Crystal & Space group & Case & Functional & Remark & Result \\
\hline
α-cristobalite SiO2(101) with 4.9 single silanols per nm² & - & band of the O-H stretch of hydrogen-bonded OH bonded to Si (the lower in wavenumber of 2 such; one mode per cell) at the reacting site after the step O-H* + RuCpEt(CO)2 → O-Ru(C5H5)(CO)2* + C2H6, 1.6 nm² cell & rev-vdW-DF2 & not checked against measurements; the product may have lower forms & infrared intensity (per cell, field normal to the surface) 26 km/mol \\
beta-Ga$_2$O$_3$ & - & Ca–vacancy complex (Ca$_{\mathrm{Ga}}$–V$_{\mathrm{O}}$), O site: 3-fold Ga coordination, mean distance 1.91 Å, Ga site: 6-fold O coordination, mean distance 2.00 Å, net moment 0 μB (q = +1) and 1 μB (q = 0) & HISS & one charge is never the lowest (negative U); one vibration describes it poorly; the host also self-traps holes; from an extrapolated curve; such barriers missed their lab check, and real ones can be far lower & Marcus capture barrier (hole capture at charge 0) 0.34 eV \\
hydroxylated monoclinic ZrO2(-111), with 4.5 bridging OH per nm² & - & band of the bend of OH bonded to Hf and Zr (mixed with the Hf-O stretch of O bonded to Hf and Zr; bend of OH bonded to Zr; the 2nd highest in wavenumber of 3 such; one mode per cell) at the reacting site after the step O-HfCl3* + H2O → O-HfCl2(OH)* + HCl (earlier: HfCl4 binds at O-H and loses Cl as HCl), 1.3 nm² cell & r²SCAN+rVV10 & the product may have lower forms & share of the named motion in the band 38 % \\
Mo(CO)(PH3) + e⁻ → Mo(PH3)⁻ (loosely bound pieces) + CO, gas phase & - & - & CCSD(T)//ωB97X-D3(BJ) & not checked against measurements; some of this molecule's thresholds have a large triples correction; a ground state's spin is unsure; the neutral has a lower form & thermochemical threshold energy at 0 K 0.66 eV \\
O-doped GaP (F-43m, 6.25% of P sites substituted, 1.5×10²¹ cm⁻³) & - & periodic dopants in charge state q = 0, undoped lattice parameters from r2SCAN, w/o SOC & LAK on r²SCAN geometries & not checked against measurements & calculated change in the band gap on doping (between the host-like band edges) 0.242 eV \\
OH-saturated 4H-SiC(0001), each outermost Si carrying one OH & - & ordered monolayer of the aminosilane C16H37NSi (O-H* + R-SiMe2(NMe2) → O-SiMe2R* + HNMe2, R = dodecyl), packing density 3.05 molecules/nm², 1 per supercell & rev-vdW-DF2 & this kind of calculation missed its lab check; on the hexagonally stacked one of this polytype's two terraces; such tilts were far too large; the reference surface relaxed to a lower form & tilt of the tails from the surface normal 49 degrees \\
amorphous In-Ga-Zn-O (In:Ga:Zn = 1:2:1) & - & O atom (neighbours In at 2.11 Å (which has 5 O), Zn at 2.13 Å (5 O), In at 2.16 Å (5 O), In at 2.23 Å (6 O); 3.18 Å from the defect) at an O vacancy holding one H (charge 0; as H on metal; the missing O was bonded to 1 In, 2 Ga and 1 Zn; nearest metals Ga at 1.8 Å, In at 1.9 Å, Zn at 2.6 Å, Ga at 2.6 Å and In at 3.6 Å) & LAK on r²SCAN geometries & not checked against measurements; a learned potential made the glass; this form is never the stable one in HSE06 & isotropic ¹⁷O hyperfine coupling -28.4 MHz; principal ¹⁷O hyperfine value (smallest in size) -18.6 MHz; principal ¹⁷O hyperfine value (middle in size) -18.8 MHz; principal ¹⁷O hyperfine value (largest in size) -47.8 MHz \\
gas-phase fragmentation of the WF$_5$(NiPr$_2$)⁻ anion to WF$_4$(NiPr$_2$)⁻ and atomic fluorine & - & - & ωB97M-V//ωB97X-D3(BJ) & not checked against measurements & dissociation energy at 0 K 5.47 eV \\
Al2O3 on Si(001) & - & Si atom (bonded to 1 H at 1.51 Å, 1 O at 1.67 Å and 2 Si at 2.35 to 2.37 Å; bonded to the added H; 0.5 Å into the Si from the interface) at an O vacancy with added 2 H (charge 0; 0.2 Å into the Si from the interface) in a stack & HSE06 ΔSCF & atoms' shifts narrowly missed their lab check; one small model of the interface; includes a wider rearrangement of the stack; the frozen core made Si's shifts 12% too large in test molecules & core-level Si 2p binding-energy shift (relative to the same atom without the defect) -1.21 eV \\
homogeneous gas-phase protolytic reaction between GeCl$_4$ and CH$_3$CH(CH$_3$)OH producing GeCl$_3$OCH(CH$_3$)$_2$ and HCl & - & - & r²SCAN-D4//ωB97X-D3(BJ) & - & reaction enthalpy at 298 K 12.4 kJ/mol \\
AlN & - & S–Si complex (S$_{\mathrm{N}}$–Si$_{\mathrm{Al}}$), lowest-energy structure taken separately for each charge & DD-r²SCAN & not checked against measurements & relaxation volume (charge 0) 13.2 Å³; slope of the formation energy with tensile biaxial strain in the (001) plane (charge 0) -215 meV/%; slope of the formation energy with tensile strain under uniaxial stress along [100] (charge 0, minimum over orientations) -98 meV/%; slope of the formation energy with tensile strain under uniaxial stress along [100] (charge 0, maximum over orientations) -35 meV/% \\
Rh(111) surface carrying 16.1 adsorbed sulfur atoms per nm², with no termination before adsorption & - & periodic surface cell, 0.75 nm² in area & RPBE//r²SCAN+rVV10 & a rebuilt layer, which a real surface needn't reach; r2SCAN+rVV10 missed its lab check on level shifts; r2SCAN+rVV10's magnetism here may be an artefact & work function 4.95 eV; change in work function from the unmodified surface -0.04 eV \\
m-HfO$_2$ & - & Al–In complex (Al$_{\mathrm{Hf}}$–In$_{\mathrm{Hf}}$), charge -1, spin 1/2, about C1 symmetry, nucleus: In with 6 O at 2.09 to 2.37 Å, part of the defect, 2.66 Å from the atom with the most spin & PBEsol on HSE06 geometries & this charge is never the stable one & quadrupole coupling eQVzz/h of ¹¹⁵In 270 MHz; net spin on the atom (in its Voronoi cell) 0.007 electrons \\
wurtzite GaN & P63mc & Ca on Ga's site next to interstitial Ga, charge 0 & r2SCAN & such values missed their lab check & initial-state N 1s binding-energy shift from the perfect crystal (one atom 0.2 Å from the defect's centre) 0.14 eV; initial-state N 1s binding-energy shift from the perfect crystal (one atom 3.0 Å from the defect's centre) -0.46 eV; initial-state N 1s binding-energy shift from the perfect crystal (one atom 3.1 Å from the defect's centre) 0.68 eV; initial-state N 1s binding-energy shift from the perfect crystal (one atom 3.2 Å from the defect's centre) -0.21 eV; initial-state N 1s binding-energy shift from the perfect crystal (one atom 3.5 Å from the defect's centre, the lower in value of 2 sorts there) -1.02 eV; initial-state N 1s binding-energy shift from the perfect crystal (one atom 3.5 Å from the defect's centre, the higher in value of 2 sorts there) -0.92 eV \\
fluorinated monoclinic ZrO2(-111), with 18.0 F per nm² & - & reaction Zr(tfac)3* + F* + Htfac(g) → Zr(tfac)4* + HF(g) (tfac = trifluoroacetylacetonate) at a top Zr atom (originally bonded to 6 F; already out on the surface, 6.4 Å from its lattice site), in a rebuilt form of the surface, 1.33 nm² cell & HSE06-D3(BJ)//r²SCAN+rVV10 & not checked against measurements; a state may be metastable; crowded by its periodic images; includes a rearrangement of the surface; the surface has many rebuilt forms, and lower ones may exist; the surface is metastable, as it has a lower form & reaction energy of the ligand's uptake 0.35 eV \\
(2×1)-reconstructed silicon (100) surface with one bromine atom bonded to each dimer atom & - & one impact of a neutral 5 eV F atom, normal incidence at 0 K, aimed 0.1 Å off the highest Si, the path missing an Br 2.1 Å above the top by 0.77 Å and a top-level Si by 0.10 Å, when the force on the projectile is largest & PBEsol on r²SCAN geometries & not checked against measurements; one trajectory, not a mean & potential energy (relative to the slab at rest and the projectile far away) 2.02 eV \\